Computed values

According to HSE06 ΔSCF on r²SCAN geometries, a Ga-for-Si substitution paired with a P-for-C substitution in 4H-SiC (P6<sub>3</sub>mc) (4H polytype, charge 0, on the C site with 4 Si at 1.89 Å and the Si site with 4 C at 1.89 to 1.90 Å, atom: P with 3 Si at 2.12 to 2.13 Å and 1 Ga at 2.20 Å, part of the defect) (remark: such values missed their lab check, which had only other elements) has a core-level P 2p binding-energy shift (relative to P on Si's site at charge +1) of -3.92 eV.
According to r²SCAN ΔSCF, a P monovacancy in cubic GaP (charge +3, atom: P with 4 Ga at 2.29 to 2.41 Å, 3.9 Å from the defect) (remark: such values missed their lab check, which had only other elements; one k-point can split like atoms by about 0.3 eV) has a core-level P 2p binding-energy shift (relative to the perfect crystal) of 0.95 eV, an initial-state part of the P 2p shift (relative to the perfect crystal) of 0.96 eV and a final-state (screening) part of the P 2p shift (relative to the perfect crystal) of -0.01 eV.